Computed values

According to optPBE-vdW, S2Se3SnTeW2 in No. 8 has an enthalpy of mixing ΔH_mix from the Cm end members W2SnS5Te and W2SnSe5Te of -3.201 meV/atom.